HfZrCTe in P-3m1 / HSE12 / density of electronic states g(E) within roughly 0.4 eV on either side of the Fermi level 0.200 states/eV per atom
MoNb$_2$Se$_2$Te$_4$ in P3m1, #156, Cl atom occupying a Se lattice site (Cl$_{Se}$) (site 1 of 2), 1 out of 8 / MS-B86bl (remark: doubtful: it includes the strain energy of another functional's geometry) / substitution energy 0.81 eV
W$_2$O$_3$Br$_4$ in C2/m, #12 / r2SCAN+rVV10 / atomic volume 22.7 Å^3/atom
Ti4V2C3N3 in P3m1, O substituting for N (site 2 of 3), 16.7% O / r2SCAN / lattice constant a 2.984 Å / c-axis lattice parameter 14.70 Å / average distance from the dopant site to its 6 nearest neighbors 2.198 Å / lattice volume change on a per-atom basis 0.317 %
GaY$_8$Te$_4$S$_3$ in R$\bar{3}$m, #166, Se atom occupying a Te lattice site (Se$_{Te}$) (site 1 of 2), 1 out of 8 / r2SCAN+SOC (remark: doubtful: it includes the strain energy of another functional's geometry) / substitution energy -0.82 eV
Sc3AgIn2 in P-3m1 / r2SCAN+rVV10 / atomic volume 21.4 Å^3/atom
CuPd$_2$Sc in P4/mmm, #123 / r2SCAN+D3(BJ)-ATM / density of electronic states g(E) within roughly 0.4 eV on either side of the Fermi level 0.358 states/eV per atom
Pt5CdP in P4/mmm, Al substituting for Cd, 1 in 4 / r2SCAN / density of electronic states g(E) within roughly 0.4 eV on either side of the Fermi level 0.353 states/eV per atom
AuCu$_3$Co$_3$Sc$_2$ in Cm, #8 / PBEsol / calculated E$_{gap}$ 0.00 eV
TaTi$_2$, slab cut parallel to the (10$\bar{1}$1) plane, thickness ≈ 9 Å / SOGGA / vacuum work function 4.52 eV
Bi$_3$In$_3$Ni$_4$ in Pm, #6 / PET-OMat-S (machine-learned potential) / arithmetic mean of the Voigt and Reuss shear moduli 19.41 GPa / VRH-averaged elastic modulus E 53.20 GPa / isotropic Poisson ratio (VRH) 0.371
Sc$_2$C$_3$N$_6$ in R32, #155 / HSE06+BSE / E$_b$^exc of the direct-exciton ground state 0.561 eV / lowest bright exciton energy 3.648 eV / n$_{BSE}$(589 nm) 2.360
TaBa$_2$As$_3$ in Cmcm, #63, neutral interstitial Cu atom (Cu$_{i}$), 24 atoms/cell / N12-SX / density of electronic states g(E) within roughly 0.4 eV on either side of the Fermi level 0.179 states/eV per atom
AuCaSrN in Cmcm, #63, (110) surface, film 10.8 angstroms in thickness / LDA / ionization energy 2.83 eV
Rh$_2$LaSi$_2$ in I4/mmm, #139, (100) surface, film 8.2 angstroms in thickness / HSE06 / density of electronic states g(E) within roughly 0.2 eV on either side of the Fermi level 0.236 states/eV per atom
α-AgGaO2 in R-3m, Hf substituting for Ga, 25% Hf / HSE06 / calculated largest E$_g$ near the Fermi energy 1.746 eV / calculated energy gap between occupied and unoccupied states 0.000 eV; vs experiment: undoped AgGaO2 (α, delafossite, R-3m): band gap = 2.38 eV